DFT results

At the r2SCAN level, WHfSi2O8 [#44] ((001)-plane biaxial strain: +2%) (remark: doubtful) shows a strain-induced change in total energy of 10.38 meV/atom.